We ran HSEsol on an aluminum–oxygen divacancy in alpha-aluminium oxide [R3̄c] (ground-state structure at each charge state q) (remark: not checked against measurements) and found that its relaxation volume (charge 0) is 3.7 Å³.
When O-site N neighboring O-site N in monoclinic gallia (ground-state structure at each charge state q) is calculated with r2SCAN (remark: the pair may not be bound; not checked against measurements), the relaxation volume (charge -2, Fermi level at the valence band top) is 8.2 Å³, the relaxation volume (charge -2, Fermi level at the conduction band bottom) is -6.3 Å³, the slope of the formation energy with tensile biaxial strain in the (001) plane (charge -2, Fermi level at the valence band top) is -143 meV/% and the slope of the formation energy with tensile strain under uniaxial stress along [100] (charge -2, Fermi level at the valence band top) is -58 meV/%.
We ran r2SCAN on the H interstitial neighboring the H interstitial in β-trisilicon tetranitride (ground-state structure at each charge state q) (remark: not checked against measurements) and found that its relaxation volume (charge 0) is 1.2 Å³, its slope of the formation energy with tensile biaxial strain in the (001) plane (charge 0) is -63 meV/% and its slope of the formation energy with tensile strain under uniaxial stress along [100] (charge 0) is -18 meV/%.
When N on C's site next to a vacancy of C in 4H-SiC [P63mc] (in its lowest form at each charge) is calculated with HSE06 (remark: not checked against measurements), the relaxation volume (charge 0) is -2.8 Å³, the slope of the formation energy with tensile biaxial strain in the (001) plane (charge 0) is 294 meV/%, the slope of the formation energy with tensile strain under uniaxial stress along [100] (charge 0, minimum over orientations) is -3 meV/% and the slope of the formation energy with tensile strain under uniaxial stress along [100] (charge 0, maximum over orientations) is 176 meV/%.
When Hf-site Ga in hafnium zirconate [Pc] (atomically ordered alloy, global-minimum geometry for each charge state q) is calculated with r2SCAN (remark: not checked against measurements), the relaxation volume (charge -1, Fermi level at the valence band top) is -0.2 Å³, the relaxation volume (charge -1, Fermi level at the conduction band bottom) is -2.2 Å³, the slope of the formation energy with tensile biaxial strain in the (001) plane (charge -1, Fermi level at the valence band top) is 6 meV/% and the slope of the formation energy with tensile strain under uniaxial stress along [100] (charge -1, Fermi level at the valence band top) is -2 meV/%.
When the F interstitial in dititanium nitride [P4₂/mnm] (F at its preferred site, with 6 Ti and 2 N in its coordination shell) is calculated with r2SCAN (remark: rough, from a coarse k-mesh), the relaxation volume is 3.5 Å³.
We ran r2SCAN on O-site F neighboring O-site N in magnesium monoxide (ground-state structure at each charge state q) (remark: not checked against measurements) and found that its relaxation volume (charge +1, Fermi level at the valence band top) is 5.1 Å³ and its relaxation volume (charge +1, Fermi level at the conduction band bottom) is 14.9 Å³.
When Ca on Al's site in wurtzite AlN [P63mc] (in its lowest form at each charge) is calculated with DD-r²SCAN (remark: not checked against measurements), the relaxation volume (charge 0) is 12.2 Å³, the slope of the formation energy with tensile biaxial strain in the (001) plane (charge 0) is -286 meV/% and the slope of the formation energy with tensile strain under uniaxial stress along [100] (charge 0) is -102 meV/%.
When the B interstitial in gallium monoarsenide (in the lowest-energy configuration along its migration path) is calculated with HSE06 (remark: a rival form or path lies close; the same calculation in r2SCAN missed its lab check), the relaxation volume (charge +1, Fermi level at the valence band top) is 18.7 Å³ and the relaxation volume (charge +1, Fermi level at the conduction band bottom) is 37.4 Å³.
When N-site P neighboring the H interstitial in gallium mononitride (ground-state structure at each charge state q) is calculated with r2SCAN (remark: not checked against measurements), the relaxation volume (charge -1, Fermi level at the valence band top) is 18.2 Å³, the relaxation volume (charge -1, Fermi level at the conduction band bottom) is 12.5 Å³, the slope of the formation energy with tensile biaxial strain in the (001) plane (charge -1, Fermi level at the valence band top) is -274 meV/%, the slope of the formation energy with tensile strain under uniaxial stress along [100] (charge -1, Fermi level at the valence band top, minimum over orientations) is -95 meV/% and the slope of the formation energy with tensile strain under uniaxial stress along [100] (charge -1, Fermi level at the valence band top, maximum over orientations) is -91 meV/%.
When Hf-site Os in baddeleyite-type hafnium dioxide (ground-state structure at each charge state q) is calculated with HSE06 (remark: not checked against measurements), the relaxation volume (charge 0) is -1.4 Å³.
We ran PBEsol on the H interstitial in zinc-blende SiGe [F4̄3m] (chemically ordered alloy, most stable configuration on the diffusion path) (remark: not checked against measurements) and found that its relaxation volume (charge +1, Fermi level at the valence band top) is 11.1 Å³ and its relaxation volume (charge +1, Fermi level at the conduction band bottom) is 8.0 Å³.
When interstitial Cl in ScAl [Pm-3m] is calculated with r2SCAN, the relaxation volume (216-site supercell) is 25.2 Å³, the distance from the defect atom to the nearest Al atom is 2.29 Å and the Bader charge of the Cl defect atom is -1.41 e.
When the Mg interstitial in germanium (in the lowest-energy configuration along its migration path) is calculated with HSE06 (remark: the same calculation in r2SCAN missed its lab check), the relaxation volume (charge +2, Fermi level at the valence band top) is 19.0 Å³ and the relaxation volume (charge +2, Fermi level at the conduction band bottom) is 35.2 Å³.
When Sn on In's site next to a vacancy of Ga in InGaZnO4 [P2/m] (with its cations ordered, in its lowest form at each charge) is calculated with DD-r²SCAN (remark: not checked against measurements), the relaxation volume (charge -2, Fermi level at the valence band top) is 2.2 Å³, the relaxation volume (charge -2, Fermi level at the conduction band bottom) is -5.2 Å³, the slope of the formation energy with tensile biaxial strain in the (001) plane (charge -2, Fermi level at the valence band top) is -166 meV/% and the slope of the formation energy with tensile strain under uniaxial stress along [100] (charge -2, Fermi level at the valence band top) is -16 meV/%.
When the V_Zr–C complex in zirconium(III) nitride [Fm3̄m] (C adjacent to 1 N, with N of the host shifted off the regular lattice sites) is calculated with r2SCAN (remark: rough, from a coarse k-mesh), the relaxation volume is 3.0 Å³.
When Ti-site Cd in C54-titanium disilicide is calculated with PBEsol (remark: not checked against measurements), the relaxation volume is 7.8 Å³, the slope of the formation energy with tensile biaxial strain in the (001) plane is -92 meV/% and the slope of the formation energy with tensile strain under uniaxial stress along [100] is -15 meV/%.
When Ru-site Ti in ruthenium monosilicide [Pm3̄m] is calculated with r2SCAN (remark: it's magnetic in only some functionals), the relaxation volume (216-site supercell) is 4.0 Å³, the distance from the defect atom to the nearest Si atom is 2.56 Å, the Bader charge of the Ti defect atom is 1.16 e and the local magnetic moment of the Ti defect atom along the cell's is 0.95 μB.
When a P self-interstitial in gallium monophosphide (ground-state structure at each charge state q) is calculated with DD-r²SCAN (remark: not checked against measurements), the relaxation volume (charge +1, Fermi level at the valence band top) is 23.5 Å³, the relaxation volume (charge +1, Fermi level at the conduction band bottom) is 20.7 Å³, the slope of the formation energy with tensile biaxial strain in the (001) plane (charge +1, Fermi level at the valence band top, minimum over orientations) is -233 meV/%, the slope of the formation energy with tensile biaxial strain in the (001) plane (charge +1, Fermi level at the valence band top, maximum over orientations) is 9 meV/%, the slope of the formation energy with tensile strain under uniaxial stress along [110] (charge +1, Fermi level at the valence band top, minimum over orientations) is -123 meV/% and the slope of the formation energy with tensile strain under uniaxial stress along [110] (charge +1, Fermi level at the valence band top, maximum over orientations) is 23 meV/%.
We ran r2SCAN on the C interstitial in cobalt monosilicide [P2₁3] and found that its relaxation volume (216-site supercell) is 11.2 Å³, its distance from the defect atom to the nearest Si atom is 1.74 Å and its Bader charge of the C defect atom is -2.06 e.
We ran RPBE on P on Si's site in alpha-MoSi2 [I4/mmm] (remark: not checked against measurements) and found that its relaxation volume is -0.6 Å³, its slope of the formation energy with tensile biaxial strain in the (001) plane is -23 meV/% and its slope of the formation energy with tensile strain under uniaxial stress along [100] is -9 meV/%.
We ran r2SCAN on Ni-site Ge in nickel monoaluminide [Pm3̄m] and found that its relaxation volume (216-site supercell) is 7.6 Å³, its distance from the defect atom to the nearest Al atom is 2.59 Å and its Bader charge of the Ge defect atom is -1.62 e.
We ran r2SCAN on Zn on a lattice site in iridium [Fm3̄m] and found that its relaxation volume (216-site supercell) is -0.6 Å³, its distance from the defect atom to the nearest Ir atom is 2.72 Å and its Bader charge of the Zn defect atom is 0.70 e.
We ran r2SCAN on H migration by the interstitial mechanism in RuAl [Pm-3m] (at the highest saddle for diffusion in three dimensions, H next to 3 Ru and 2 Al) (remark: rough, from a coarse k-mesh) and found that its relaxation volume is 2.8 Å³.
We ran r2SCAN on Hf vacancy in Hf2Si [I4/mcm] and found that its relaxation volume (192-site supercell) is -2.9 Å³ and its distance from the vacant site to the nearest Si atom is 2.75 Å.
When O-site Cl in m-zirconium oxide (ground-state structure at each charge state q) is calculated with DD-r²SCAN (remark: not checked against measurements), the relaxation volume (charge +1, Fermi level at the valence band top) is 1.0 Å³, the relaxation volume (charge +1, Fermi level at the conduction band bottom) is 1.3 Å³, the slope of the formation energy with tensile biaxial strain in the (001) plane (charge +1, Fermi level at the valence band top) is -216 meV/% and the slope of the formation energy with tensile strain under uniaxial stress along [100] (charge +1, Fermi level at the valence band top) is 45 meV/%.
When interstitial H in Mo [Im-3m] (in the lowest form on its migration path) is calculated with r2SCAN (remark: the same calculation in PBEsol missed its lab check), the relaxation volume is 3.0 Å³.
When off-center H_Si in dinickel silicide [Pnma] is calculated with r2SCAN, the relaxation volume (192-site supercell) is -4.6 Å³, the distance from the defect atom to the nearest Ni atom is 1.79 Å, the displacement of the H defect atom from the center of its site is 1.28 Å and the Bader charge of the H defect atom is -0.21 e.
When N on a lattice site neighboring Sn on a lattice site in elemental silicon (ground-state structure at each charge state q) is calculated with HSE06, the relaxation volume (charge +1, Fermi level at the valence band top) is -13.8 Å³, the relaxation volume (charge +1, Fermi level at the conduction band bottom) is -16.6 Å³, the slope of the formation energy with tensile biaxial strain in the (001) plane (charge +1, Fermi level at the valence band top) is 106 meV/%, the slope of the formation energy with tensile strain under uniaxial stress along [110] (charge +1, Fermi level at the valence band top, minimum over orientations) is 40 meV/% and the slope of the formation energy with tensile strain under uniaxial stress along [110] (charge +1, Fermi level at the valence band top, maximum over orientations) is 59 meV/%.
When Ga on a lattice site in nickel is calculated with PBEsol (remark: the same calculation in RPBE missed its lab check), the relaxation volume is 2.2 Å³, the slope of the formation energy with tensile biaxial strain in the (111) plane is -45 meV/% and the slope of the formation energy with tensile strain under uniaxial stress along [100] is -9 meV/%.
When Si on Rh's site in Rh [Fm-3m] is calculated with PBEsol (remark: this method missed its lab check), the relaxation volume is -1.5 Å³, the slope of the formation energy with tensile biaxial strain in the (111) plane is 40 meV/% and the slope of the formation energy with tensile strain under uniaxial stress along [100] is 11 meV/%.
When Ti on a lattice site in cubic diamond (carbon) (ground-state structure at each charge state q) is calculated with DD-r²SCAN, the relaxation volume (charge -1, Fermi level at the valence band top) is 12.5 Å³, the relaxation volume (charge -1, Fermi level at the conduction band bottom) is 11.6 Å³, the slope of the formation energy with tensile biaxial strain in the (001) plane (charge -1, Fermi level at the valence band top, minimum over orientations) is -686 meV/%, the slope of the formation energy with tensile biaxial strain in the (001) plane (charge -1, Fermi level at the valence band top, maximum over orientations) is -589 meV/%, the slope of the formation energy with tensile strain under uniaxial stress along [110] (charge -1, Fermi level at the valence band top, minimum over orientations) is -339 meV/% and the slope of the formation energy with tensile strain under uniaxial stress along [110] (charge -1, Fermi level at the valence band top, maximum over orientations) is -291 meV/%.